Calculated properties

## O3SrTc (space group C2/c)
DFT-HSE06 results
calculated least direct gap: 2.94 eV

## FMnO (space group Pmn21)
r2SCAN+U results
largest atomic moment: 3.45 μB
magnetisation: 1.41 T
size of the spin polarisation at Fermi level: 100 %

## Ga6Mn2P (space group Pmm2)
DFT-r2SCAN results
largest atomic moment: 3.49 μB
magnetisation: 0.00 T
size of the spin polarisation at Fermi level: 2 %
lead of parallel spins over the best other order: -66 meV per magnetic atom

## AlGa3O3 (space group P21/c)
DFT-r2SCAN results
energy of formation: -1.9 eV per atom

## ordered RuSe0.5S1.5(02-21) slab (space group R-3)
r2SCAN+rVV10 results
surface energy: 1.8 J/m²

## Be2PdSc(110) slab (space group Fm-3m)
DFT-r2SCAN results
work function: 3.2 eV

## C2FeNiTb2 (space group P42/mnm)
DFT-r2SCAN results
density: 8.14 g/cm³
states at Fermi level: 0.074 per eV per atom

## As2O8Rb3Y (space group P-3m1)
DFT-r2SCAN results
calculated band gap: 4.7 eV

## BaFe2GeSe6 (space group P4212)
r2SCAN+rVV10 results
net moment: 0.0 μB per atom

## O5Pb3Zr (space group P21/c)
r2SCAN+rVV10 results
energy of formation: -2.1 eV per atom

## TlGaSe2 (space group C2/c)
r2SCAN+rVV10 results
energy of formation: -0.6 eV per atom

## Co2HfSnO6 (space group Pmn21)
r2SCAN+U+rVV10 results
net moment: 0.0 μB per atom

## AcNbO4 (space group I41/a)
DFT-HSE06 results
calculated least direct gap: 6.07 eV

## InTi4N5 (space group P-3m1)
DFT-r2SCAN results
net moment: 0.0 μB per atom

## Ni3Pd6Sb (space group C2/m)
DFT-r2SCAN results
density: 10.91 g/cm³
cohesive energy: 4.23 eV/atom
states at Fermi level: 0.756 per eV per atom

## CoS6TiW2 (space group P63)
r2SCAN+rVV10 results
energy of formation: -1.0 eV per atom